First-principles data

hafnium zirconate (HfZrO4) (space group Pc, #7), La–F complex (La_{Zr}–F_{O}), polar o-phase, (001) planes stacked Hf/Zr/Hf/Zr, q = 0, O site with 2 × d(Zr–O) of 2.04–2.16 Å and 1 × d(Hf–O) of 2.13 Å
functional: r2SCAN meta-GGA
QTAIM charge of a single O atom 4.8 Å away from the defect centre: -1.33 e

hexagonal La2O3 (space group P-3m1), F on O's site next to Ge on La's site, charge 0, on the O site with 4 La at 2.37 to 2.45 Å
functional: r2SCAN meta-GGA
average Bader charge of 2 O atoms 3.9 Å from the defect center: -1.37 e
q_Bader(O) for one atom 4.0 Å from the defect center (lower of 2 distinct values at this distance): -1.44 e
Bader charge on a single O atom at 4.0 Å from the defect centre, the higher of 2 distinct values there: -1.37 e
average Bader charge of 2 La atoms 4.2 Å from the defect center: 2.09 e
QTAIM charge of a single La atom 5.3 Å away from the defect centre: 2.09 e
QTAIM charge of a single La atom 5.4 Å away from the defect centre: 2.09 e

a-Ta2O5 (4.7 OH/nm²), O atom (in C7H12HfNO; bonded to H and Hf, and to Ta of the surface) of the adsorbed product of the step O-Hf(C5H5)(NMe2)2* + H2O → O-Hf(C5H5)(NMe2)(OH)* + HNMe2 (earlier: HfCp(NMe2)3 binds at O-H and loses NMe2 as HNMe2), θ = 0.79 nm⁻²
functional: r²SCAN on r²SCAN+rVV10 geometries
remark: one small patch, and a learned potential made the glass; the surface is metastable, as it has a lower form; the product may have lower forms
Q_Bader of O (ground state): -1.33 e
atoms-in-molecules (AIM) charge on O with the core vacancy present and its charge counted: -0.85 e
ΔN_Bader of the adsorbate (core-hole state minus ground state, overestimates charge transfer): 0.24

α-cristobalite SiO2(101) with 4.9 single silanols per nm², surface O atom (bonded to H and Si, and to Hf of the adsorbate; level with the adsorbate-free surface's top heavy atom) beside the adsorbed product of the step O-Hf(OEt)3* → O-HfH(OEt)2* + MeCH=O (earlier: Hf(OEt)4 monomer binds at O-H and loses OEt as EtOH), coverage 0.61 per nm²
functional: r²SCAN on r²SCAN+rVV10 geometries
remark: the product may have lower forms
Q_Bader of O (ground state): -1.48 e
atoms-in-molecules (AIM) charge on O with the core vacancy present and its charge counted: -0.90 e

a-Al2O3 (7.2 OH/nm²), surface O atom (bonded to H and 2 Al, and to Hf of the adsorbate; donating an H bond to O; 1.3 Å below the adsorbate-free surface's top heavy atom) beside intact adsorbed Hf(OiPr)4, θ = 0.45 nm⁻²
functional: r²SCAN on r²SCAN+rVV10 geometries
remark: one small patch, and a learned potential made the glass; the surface is metastable, as it has a lower form
Q_Bader of O (ground state): -1.57 e
atoms-in-molecules (AIM) charge on O with the core vacancy present and its charge counted: -0.95 e

beta-gallium sesquioxide (space group C2/m, #12), S–Be complex (S_{O}–Be_{Ga}), defect charge +1, 4-fold Ga site (Ga–O 1.84–1.87 Å) and 3-fold O site (O–Ga 1.84–1.94 Å)
functional: r2SCAN meta-GGA
QTAIM charge of a single O atom 3.1 Å away from the defect centre: -1.29 e
QTAIM charge of a single Ga atom 3.1 Å away from the defect centre: 1.92 e
QTAIM charge of a single Ga atom 3.2 Å away from the defect centre: 1.93 e
QTAIM charge of a single O atom 3.3 Å away from the defect centre: -1.30 e
average Bader charge of 3 O atoms 3.9 Å from the defect center: -1.30 e
QTAIM charge of a single Ga atom 3.9 Å away from the defect centre: 1.91 e

monoclinic HfO2 (-111) surface after fluorination (18.3 × 10¹⁴ F atoms/cm²), surface O atom (bonded to 2 Hf; 3.5 Å below the adsorbate-free surface's top heavy atom) beside intact adsorbed AlMe2(OiPr), θ = 0.76 nm⁻²
functional: r²SCAN on r²SCAN+rVV10 geometries
remark: the surface is metastable, as it has a lower form; a bond of the surface opens
Q_Bader of O (ground state): -1.19 e
atoms-in-molecules (AIM) charge on O with the core vacancy present and its charge counted: -0.72 e

bare Pd(111), O atom (bonded to H and C; donating an H bond to O) of intact adsorbed acetylacetone (enol), coverage 0.95 per nm²
functional: r²SCAN on r²SCAN+rVV10 geometries
Q_Bader of O (ground state): -1.21 e
atoms-in-molecules (AIM) charge on O with the core vacancy present and its charge counted: -0.78 e
ΔN_Bader of the adsorbate (core-hole state minus ground state, overestimates charge transfer): 0.67

bare (100)-oriented germanium surface with asymmetric dimers in a primitive (2×2) pattern, O atom (bonded to 2 O) of intact adsorbed O3, θ = 0.78 nm⁻²
functional: r²SCAN on r²SCAN+rVV10 geometries
remark: at best metastable, as a reacted form is lower
Q_Bader of O (ground state): -0.08 e

bare Ru(0001), O atom (bonded to C and Si) of intact adsorbed Si(nPr)(OMe)3, coverage 0.63 per nm²
functional: r²SCAN on r²SCAN+rVV10 geometries
Q_Bader of O (ground state): -1.38 e
atoms-in-molecules (AIM) charge on O with the core vacancy present and its charge counted: -0.79 e
ΔN_Bader of the adsorbate (core-hole state minus ground state, overestimates charge transfer): 0.38

single O atom inserted into amorphous Cu50Ta50, in one cell, at the highest saddle of the easiest endless path, with nearby atoms Ta 2.00, Ta 2.01, Ta 2.04, Ta 2.13 Å away
functional: r2SCAN meta-GGA
remark: a learned potential made the glass
QTAIM charge on O: -1.33 e
approx. partial volume V_O: 7.5 Å^3
displacement of the most displaced host atom (Ta): 0.50 Å

bare Ir(111), O atom (bonded to 3 Ir of the surface) of the adsorbed product of the step OMe* → O* + CH3* (earlier: OMe is adsorbed alone), coverage 0.98 per nm²
functional: r²SCAN on r²SCAN+rVV10 geometries
remark: the product may have lower forms
Q_Bader of O (ground state): -0.78 e
atoms-in-molecules (AIM) charge on O with the core vacancy present and its charge counted: -0.62 e
ΔN_Bader of the adsorbate (core-hole state minus ground state, overestimates charge transfer): 0.86

cubic Y2O3 (space group Ia-3), Ge on Y's site next to Si on Y's site, charge -2, on the Y site with 6 O at 2.25 to 2.33 Å, atom: O with 1 Si at 1.65 Å and 2 Y at 2.41 Å, 1.7 Å from the defect
functional: r2SCAN meta-GGA
QTAIM atomic charge of O in the ground state: -1.57 e
change in O Bader charge relative to the perfect crystal: -0.10 e

TiN(111)/o-Hf0.5Zr0.5O2/TiN(111) capacitor with 5.6 excess O atoms/nm², O atom (bonded to 3 Ti at 2.18 to 2.19 Å and 2 Zr at 2.27 to 2.36 Å; 2.9 Å from the defect's centre; 1.3 Å outside the electrode's outer plane that the polarization points away from) at H on O's site (1.2 Å outside the electrode's outer plane that the polarization points away from) in a stack
functional: r2SCAN meta-GGA
remark: one small model of the interface; the oxide has a head-to-head domain wall
topological (Bader) charge of O in the ground state: -1.42 e

Pt/a-Al2O3/Pt junction with (111)-oriented electrodes, O atom (bonded to 2 Al at 1.66 to 1.70 Å with an angle of 145°; 4.0 Å into the amorphous Al2O3 from the electrode's outer plane) in a stack
functional: r2SCAN meta-GGA
remark: one small model of the interface
topological (Bader) charge of O in the ground state: -1.70 e
core-hole-induced increase in on-site electron occupation for bands within about 1 eV of EF: 0.00

HfSiO4 (space group I41/amd), La on Hf's site next to a vacancy of O, charge +1
functional: r2SCAN meta-GGA
QTAIM charge of a single O atom 2.3 Å away from the defect centre: -1.50 e
average Bader charge of 2 O atoms 2.5 Å from the defect center: -1.50 e
average Bader charge of 2 O atoms 2.6 Å from the defect center: -1.49 e
QTAIM charge of a single Hf atom 3.0 Å away from the defect centre: 2.71 e
QTAIM charge of a single Si atom 3.0 Å away from the defect centre: 3.19 e
average Bader charge of 2 O atoms 3.2 Å from the defect center: -1.49 e